Simulation summary

We ran PBE on cubic double perovskite Ba2ScOsO6 and found that its magnetic moment is 0.00 μB per atom.
We ran r2SCAN on Mn2CoH5 [I4mm] and found that its magnetic moment is 0.00 μB per atom.
When CuB2PS2 [I-4m2] is calculated with r2SCANh, the magnetic moment is 0.00 μB per atom.
We ran PBE on vanadium(III) oxyfluoride (VOF) [Pmn2_1] and found that its magnetic moment is 0.67 μB per atom.
When RaIBr [P-62m] is calculated with r2SCAN+rVV10, the magnetic moment is 0.00 μB per atom.
When 4H-barium germanate is calculated with r2SCAN, the magnetic moment is 0.00 μB per atom.
We ran HSE06 on NiMo2O6 [Pbcn] and found that its magnetic moment is 0.00 μB per atom.
We ran r2SCAN+D4 on ZrTeS [P3m1] and found that its magnetic moment is 0.00 μB per atom.
When Mg4SnTe2 [P3m1] is calculated with r2SCAN, the magnetic moment is 0.00 μB per atom.
When Ba2PdH4 [Pnma] is calculated with r2SCAN, the magnetic moment is 0.00 μB per atom.
When AgAuO2 [P2_1/c] is calculated with HSE06, the magnetic moment is 0.00 μB per atom.
When Gd2H4Te [R-3m] is calculated with r2SCAN, the magnetic moment is 0.00 μB per atom.
When Au3ScCl6 [C2/m] is calculated with r2SCAN+rVV10, the magnetic moment is 0.00 μB per atom.
We ran r2SCAN+U on NiInF6 [P2/c] (remark: the magnetic order is undecided) and found that its magnetic moment is 0.00 μB per atom.
We ran r2SCAN+rVV10 on rubidium tetrathiotungstate (Rb2WS4) [Ama2] and found that its magnetic moment is 0.00 μB per atom.
When LiSbO3 [C2/c] is calculated with r2SCAN, the magnetic moment is 0.00 μB per atom.
We ran r2SCAN+U on NaV2F6 [P-31c] and found that its magnetic moment is 0.56 μB per atom.
When K2AuAlAs2 [Ibam] is calculated with r2SCAN, the magnetic moment is 0.00 μB per atom.
We ran r2SCAN on lithium chlorite (LiClO2) [P4_2/ncm] and found that its magnetic moment is 0.00 μB per atom.
We ran r2SCAN on Li2UN2 [P-3m1] and found that its magnetic moment is 0.00 μB per atom.
We ran r2SCAN on Na2TiTaO5F [Pc] and found that its magnetic moment is 0.00 μB per atom.
When ScIrSi2 [Pnma] is calculated with PBE, the magnetic moment is 0.00 μB per atom.
We ran r2SCAN on PdPtCuZn [F-43m] and found that its magnetic moment is 0.00 μB per atom.
When Sc2OTe2 [I4/mmm] is calculated with r2SCAN+rVV10, the magnetic moment is 0.00 μB per atom.
When Os2TiGa [Fm-3m] is calculated with r2SCAN, the magnetic moment is 0.00 μB per atom.
We ran PBE on RbMnF4 [P21/c] and found that its magnetic moment is 0.67 μB per atom.
When chromium trifluoride (CrF3) [Cmcm] is calculated with r2SCAN+U, the magnetic moment is 0.00 μB per atom.
When ZnB2P2S [Cc] is calculated with r2SCANh, the magnetic moment is 0.00 μB per atom.
When SrFeIO6 [P312] is calculated with r2SCAN, the magnetic moment is 0.00 μB per atom.
We ran r2SCAN on silver perrhenate (AgReO4) [Cmcm] and found that its magnetic moment is 0.00 μB per atom.
We ran r2SCAN+rVV10 on Th2C2Br [C2/m] and found that its magnetic moment is 0.00 μB per atom.
When LiTaO2 [R3m] is calculated with r2SCAN, the magnetic moment is 0.00 μB per atom.